{"compound": "bilayer of α-In2Se3 (fourfold side down) on α-In2Se3 (fourfold side up) midway between AcBbA BcCaB and AcBbA CaAbC stacking", "system": "stacking listed bottom to top, anions in uppercase, under an out-of-plane electric field D/ε0, positive pointing up, fixed atomic positions", "method": "r2SCAN+rVV10", "remark": "not checked against measurements", "energy relative to AcBbA BcCaB stacking at 2 V/nm [meV per unit cell]": 19.86}